Q: What does r²SCAN give for rhombohedral ScZrP2 [R-3m]?
A: The density is 4.43 g/cm³, the energy above competing phases is 7 meV/atom, the cohesive energy is 5.75 eV/atom and the states at Fermi level is 0.38 per eV per atom.

Q: What does r²SCAN give for triclinic La36W5SbO72 [P-1]?
A: The density is 6.53 g/cm³, the energy above competing phases is 8 meV/atom, the cohesive energy is 6.87 eV/atom and the states at Fermi level is 0.22 per eV per atom.

Task: estimate the r²SCAN result for tetragonal Zn5Al2S8 [I-4m2].
Answer: density 3.52 g/cm³, energy above competing phases 28 meV/atom and cohesive energy 3.60 eV/atom

Task: estimate the r²SCAN result for SrRh4As12 [Im-3].
Answer: density 7.29 g/cm³, energy above competing phases 47 meV/atom, cohesive energy 3.97 eV/atom and states at Fermi level 0.54 per eV per atom